ZnBeTe2 (space group R3m) / r²SCAN and r²SCAN+rVV10 (remark: signs depend on the cell's orientation) / ionic contribution to the electro-optic coefficient r33: 0.25 pm/V / ionic contribution to the electro-optic coefficient r22: -0.25 pm/V / ionic contribution to the electro-optic coefficient r51: -0.12 pm/V / ionic contribution to the electro-optic coefficient r13: -0.28 pm/V
YScSi2O7 (space group C2) / r2SCAN meta-GGA (remark: signs depend on the cell's orientation) / ionic contribution to the electro-optic coefficient r32: 0.80 pm/V / ionic contribution to the electro-optic coefficient r41: -0.70 pm/V / ionic contribution to the electro-optic coefficient r43: 0.62 pm/V / ionic contribution to the electro-optic coefficient r52: -0.41 pm/V / ionic contribution to the electro-optic coefficient r63: -0.34 pm/V / ionic contribution to the electro-optic coefficient r61: -0.50 pm/V
Au2BaGeSe3S (space group P1) / r²SCAN and r²SCAN+rVV10 (remark: signs depend on the cell's orientation) / ionic contribution to the electro-optic coefficient r21: 5.45 pm/V / ionic contribution to the electro-optic coefficient r31: -4.39 pm/V / ionic contribution to the electro-optic coefficient r62: 1.20 pm/V / ionic contribution to the electro-optic coefficient r53: -0.52 pm/V / ionic contribution to the electro-optic coefficient r12: 0.62 pm/V / ionic contribution to the electro-optic coefficient r61: 0.19 pm/V
BaZnBO3F (space group P-6) / r2SCAN meta-GGA (remark: signs depend on the cell's orientation) / ionic contribution to the electro-optic coefficient r11: -0.84 pm/V / ionic contribution to the electro-optic coefficient r22: -0.66 pm/V